Crystal & Symmetry & Case & Functional & Remark & Result & experimental value \\
\hline
rhombohedral GaAsF6 & R-3, no. 148 & - & DD-RSH-CAM with spin-orbit coupling & - & calculated excess of the least direct gap over the band gap by DD-RSH-CAM 0.19 eV & - \\
trigonal NiTiTeO6 & P-31c, no. 163 & - & Meep, on r2SCAN+U with the gap of HSE06 & - & wire-grid extinction ratio at 248 nm 16.2 dB; wire-grid transmittance at 248 nm 58 % & - \\
cubic Ca3ZnTe4 (calcium zinc telluride) & P-43m, no. 215 & - & HSE06 & - & calculated least direct gap 2.65 eV & - \\
tetragonal AuGaSn intermetallic & P4/nmm, no. 129 & - & r2SCAN+rVV10 & - & volume 21.7 Å³/atom & - \\
HfVO4 & P2/c & temperature: 300, grain: 50 & r2SCAN+U & without scattering by spins & lattice thermal conductivity in its best direction at 300 K by the Boltzmann equation in r2SCAN+U 9.69 W/(m K); mean lattice thermal conductivity with one isotope of each element at 300 K by the Boltzmann equation in r2SCAN+U 8.30 W/(m K); lattice thermal conductivity along a at 300 K by the Boltzmann equation in r2SCAN+U 9.53 W/(m K); lattice thermal conductivity along b at 300 K by the Boltzmann equation in r2SCAN+U 6.01 W/(m K); lattice thermal conductivity along c at 300 K by the Boltzmann equation in r2SCAN+U 9.22 W/(m K) & - \\
PrMoN2 & Pnma & - & r2SCAN & without scattering by electrons; metallic, and in good metals electrons carry most of the heat; the lattice part leaves out scattering by electrons, so may be too high & lattice thermal conductivity along a at 300 K by the Boltzmann equation in r2SCAN 7.83 W/(m K); lattice thermal conductivity along b at 300 K by the Boltzmann equation in r2SCAN 17.80 W/(m K); lattice thermal conductivity along c at 300 K by the Boltzmann equation in r2SCAN 5.34 W/(m K); mean lattice thermal conductivity with one isotope of each element at 300 K by the Boltzmann equation in r2SCAN 10.57 W/(m K); lattice thermal conductivity in its best direction at 300 K by the Boltzmann equation in r2SCAN 17.80 W/(m K) & - \\
orthorhombic NaErTi2O6 (sodium erbium titanium oxide) & Pmn21, no. 31 & - & HSE06 & 4f levels left out & calculated band gap 4.09 eV & - \\
tetragonal NbO(PO4) & - & - & an optimally tuned hybrid (PBE-based) & - & tuned share of exact exchange at short range 23.4 %; spread of the Wannier function that it's tuned on 1.10 Å² & - \\
pyrochlore Lu2Ge2O7 & Fd-3m, no. 227 & - & r2SCAN & - & shear modulus 131 GPa; Young's modulus 329 GPa & - \\
Pr2WC2 & P42/mnm & - & r2SCAN, for the best-conducting or the mean polarisation & above a zero of ε1 at 0.46 eV that is too damped to count & energy of the lowest plasmon for the best-conducting or the mean polarisation 15.40 eV & - \\
monoclinic NbIBr2Cl(20-1) surface & C2/m, no. 12 & - & r2SCAN+rVV10 & - & surface energy 0.12 J/m2 & - \\
tetragonal AgHg2GaS4 (silver mercury gallium sulfide) & I-42m, no. 121 & - & r2SCAN+rVV10 & - & density 6.29 g/cm³; energy above competing phases 24 meV/atom; cohesive energy 2.91 eV/atom & - \\
tetragonal ordered Hg0.5Zn0.5Te & I-42d, no. 122 & - & r2SCAN+rVV10 & - & lattice thermal conductivity in its best direction at 300 K by the Boltzmann equation in r2SCAN 1.09 W/(m K) & - \\
orthorhombic Mg2HgTe3 (magnesium mercury telluride) & Imm2, no. 44 & temperature: 600, bands: hse06, carriers: holes, doping: 19 & strained cells' stresses (r2SCAN+rVV10) & - & longitudinal modulus, as AMSET was given it 57 GPa & - \\
tetragonal CuNiMnO4 (copper nickel manganese oxide) & P4322, no. 95 & - & r2SCAN+U & - & lowest optical vibration at Γ 65 cm⁻¹ & - \\
monoclinic Sr2As2O7(021) surface & C2/m, no. 12 & - & r2SCAN & - & surface energy 0.67 J/m2 & - \\
triclinic K3Se5 (potassium selenide) & P1, no. 1 & - & r2SCAN & - & density 3.19 g/cm³; energy above competing phases 51 meV/atom; cohesive energy 2.75 eV/atom & - \\
orthorhombic YCu4Si2 (yttrium copper silicide) & Cmmm, no. 65 & - & r2SCAN & - & volume 14.4 Å³/atom & - \\
monoclinic Li2ZnGeO4 & Pc, no. 7 & - & r2SCAN+rVV10 & - & largest coupling of a longitudinal thickness vibration 8.8 %; largest longitudinal piezoelectric strain coefficient 9.2 pC/N; largest longitudinal piezoelectric stress coefficient 0.98 C/m²; largest transverse coefficient e31,f of a clamped film 0.81 C/m²; largest longitudinal piezoelectric voltage coefficient 123.7 mV m/N; largest harvesting figure e31,f²/ε 9.7 GPa & - \\
cubic Cr4GeS8 & F-43m, no. 216 & - & r2SCAN & without scattering by spins & lattice thermal conductivity along a at 300 K by the Boltzmann equation in r2SCAN 13.21 W/(m K); lattice thermal conductivity along b at 300 K by the Boltzmann equation in r2SCAN 13.21 W/(m K); lattice thermal conductivity along c at 300 K by the Boltzmann equation in r2SCAN 13.21 W/(m K); mean lattice thermal conductivity with one isotope of each element at 300 K by the Boltzmann equation in r2SCAN 13.41 W/(m K); lattice thermal conductivity in its best direction at 300 K by the Boltzmann equation in r2SCAN 13.21 W/(m K) & - \\
zinc-blende BeS & F-43m, no. 216 & - & r2SCAN+rVV10 & - & density 2.38 g/cm³; energy above competing phases -1237 meV/atom; cohesive energy 4.72 eV/atom & density = 2.36 g/cm³ (ZnS type), cohesive energy = 200.8 kcal/mol (zincblende) \\
antiperovskite Sr3SnO(100) surface & Pm-3m, no. 221 & - & r2SCAN & - & surface energy 0.86 J/m2 & - \\
tetragonal Sr2GaTaO6 (strontium gallium tantalum oxide) & P4/mcc, no. 124 & - & r2SCAN & - & net magnetic moment 0.00 μB/atom & - \\
tetragonal TaMn2Pt9 intermetallic & P4/mmm, no. 123 & - & r2SCAN & - & shear modulus 97 GPa; Young's modulus 257 GPa & - \\
orthorhombic ScAsTe(210) surface & Pnma, no. 62 & - & r2SCAN+rVV10 & - & surface energy 0.86 J/m2 & - \\
Ca3La & R-3m & no spin & r2SCAN & - & density 2.59 g/cm³; states at Fermi level 1.796 per eV per atom & - \\
LuCd4O(BO3)3 & Cm & - & r2SCAN & - & shear modulus 42 GPa; Young's modulus 113 GPa & - \\
hexagonal Y3Cu2In3 intermetallic & P-62m, no. 189 & - & r2SCAN+rVV10 & - & mean ε2 of the transitions between bands from 800 to 2500 nm 26.9; mean absorption of a small sphere in water from 700 to 1350 nm 4.8 μm² per μm³; mean absorption of a small sphere in water from 400 to 700 nm 19.5 μm² per μm³ & - \\
tetragonal AgMg2GaSe4 (silver magnesium gallium selenide) & I-42m, no. 121 & - & Boltzmann equation in r2SCAN & - & share of the lattice thermal conductivity that is tunnelling between modes at 300 K by the Boltzmann equation in r2SCAN 3.72 %; ratio of the best direction's lattice thermal conductivity to the worst's at 300 K by the Boltzmann equation in r2SCAN 1.05; lattice thermal conductivity in its worst direction at 300 K by the Boltzmann equation in r2SCAN 2.44 W/(m K); mean width of the phonons, as a share of their frequency, at 300 K by the Boltzmann equation in r2SCAN 1.95 %; mean lattice thermal conductivity at 300 K by the Boltzmann equation in r2SCAN 2.52 W/(m K) & - \\
KBrO4 & Pnma & - & HSE06 & - & net magnetic moment 0.00 μB/atom & - \\
orthorhombic Ca3CdO4 (calcium cadmium oxide) & Imm2, no. 44 & - & Boltzmann equation in r2SCAN & - & share of the lattice thermal conductivity that is tunnelling between modes at 300 K by the Boltzmann equation in r2SCAN 2.00 %; ratio of the best direction's lattice thermal conductivity to the worst's at 300 K by the Boltzmann equation in r2SCAN 2.11; lattice thermal conductivity in its worst direction at 300 K by the Boltzmann equation in r2SCAN 8.79 W/(m K); mean width of the phonons, as a share of their frequency, in r2SCAN at 300 K 1.7 %; mean lattice thermal conductivity at 300 K by the Boltzmann equation in r2SCAN 12.95 W/(m K) & - \\
monoclinic MgP2 (magnesium phosphide) & C2/m, no. 12 & - & r2SCAN+rVV10 & - & density 2.37 g/cm³; energy above competing phases 302 meV/atom; cohesive energy 3.20 eV/atom; states at Fermi level 0.24 per eV per atom & - \\